Calculated properties

a (010)-oriented ordered NiGe0.5Si0.5 surface [P2_1/m, no. 11] (5.1 Å slab) was studied in DFT (PBE), where its mean density of states in a window of roughly ±0.2 eV centred on EF equals 0.508 states/eV per atom.

a (10-10)-oriented Hf3CN2 surface [P6_322, no. 182] (14.2 Å slab) was studied in DFT (PBE), where its mean density of states in a window of roughly ±0.2 eV centred on EF equals 0.415 states/eV per atom.

Within LDA (VWN), iron dichloride (FeCl2) [R-3m, no. 166] is found to have a mean density of states in a window of roughly ±0.2 eV centred on EF of 0.833 states/eV per atom, a ⟨vF⟩ of 1.377 10⁵ m/s, a spin polarization around the Fermi energy of -100 % and a largest atomic spin magnetic moment of 3.491 Bohr magnetons. Measurements on it find an ordered moment of 4.4 μB (hexagonal, for Fe, neutron diffraction).

Within DFT-LDA, a sheet of Ta2SSe3 [R3m] (1 layer) is found to have a mean density of states in a window of roughly ±0.2 eV centred on EF of 0.773 states/eV per atom.

The (100) surface of AgNiIn [I4mm] (4.7 Å film) was studied in DFT-LDA (remark: doubtful), where its mean density of states in a window of roughly ±0.2 eV centred on EF equals 0.735 states/eV per atom.

The (100) surface of NdRh2Si2 [I4/mmm] (4.1 Å film) was studied in optB88-vdW (remark: doubtful), where its mean density of states in a window of roughly ±0.2 eV centred on EF equals 0.704 states/eV per atom.

Within DFT (r2SCAN), the (001) surface of monostrontium ruthenate (SrRuO3) [Pnma, no. 62] (8.3 Å slab) is found to have a mean density of states in a window of roughly ±0.2 eV centred on EF of 0.847 states/eV per atom.

Within DFT-LDA, a (0001)-cut slab of Rh3Si2 (t ≈ 10 Å, outermost Rh atoms replaced with Co) is found to have a mean density of states in a window of roughly ±0.2 eV centred on EF of 0.766 states/eV per atom and a largest atomic spin magnetic moment of 0.000 Bohr magnetons.